When the transition state of the gas-phase protolysis Mo(CH2CHCH2)Cp(CO)2 + CH3CH(CH3)OH → Mo(CH3CH(CH3)O)Cp(CO)2 + CH3CHCH2 (singlet path) is calculated with ωB97X-D3(BJ), the d(Mo–C) of the breaking bond is 2.46 Å, the breaking-bond Mo-C MBO is 0.80, the d(H–O) of the breaking bond is 1.25 Å, the breaking-bond H-O MBO is 0.37, the interatomic distance R(Mo-O) of the incipient bond is 2.10 Å and the Mayer bond index for the forming Mo-O bond is 0.44.
When the gas-phase ligand exchange Mo(CH3)2Cl2 + Al(CH3)3 → Mo(CH3)3Cl + Al(CH3)2Cl is calculated with ωB97X-D3(BJ), the length of the newly formed Mo–C bond in the first product is 2.08 Å, the Mayer's bond order for the new molybdenum-carbon bond in the first-listed product is 1.08, the Hirshfeld charge of Mo in the first product is 0.65 e, the newly formed Al–Cl bond distance in product 2 is 2.11 Å, the Mayer bond order between the newly bonded Al and Cl atoms in the second product is 1.14 and the Hirshfeld charge of the aluminum atom in the second product is 0.58 e.
We ran ωB97X-D3(BJ) on the product complex of the gas-phase protolysis Mo(CH2CHCH2)Cp(CO)2 + HBr → MoCpBr(CO)2 + CH3CHCH2 (singlet) and found that its Mo–C distance (bond broken in the reaction) is 2.27 Å, its MBO of the Mo–C bond that breaks in the reaction is 1.27, its H–Br distance (bond broken in the reaction) is 4.91 Å, its MBO of the H–Br bond that breaks in the reaction is 0.00, its r_Mo–Br (bond formed during the reaction) is 2.63 Å and its MBO of the Mo–Br bond that forms in the reaction is 0.88.
When the product complex of the gas-phase ligand exchange Mo(CH2CHCH2)4 + BH3 → MoH(CH2CHCH2)3 + BH2CH2CHCH2 (singlet) is calculated with ωB97X-D3(BJ), the Mo–C distance (bond broken in the reaction) is 3.65 Å, the MBO of the Mo–C bond that breaks in the reaction is 0.00, the B–H distance (bond broken in the reaction) is 1.32 Å, the MBO of the B–H bond that breaks in the reaction is 0.52, the r_Mo–H (bond formed during the reaction) is 1.82 Å and the MBO of the Mo–H bond that forms in the reaction is 0.40.